Computed values

Compound; Space group; System; Theory; Electronic density of states near the Fermi level (within about 0.4 eV) [states/eV per atom]
NbMo2CrN4; P3m1; Ta substituting for Nb, 1 in 4; GGA-PBEsol; 0.504